Calculated properties

Zn2HgMgSe4 (space group #115), (001) biaxial strain, ε = -4.5% by HSE → calculated band gap 1.6 eV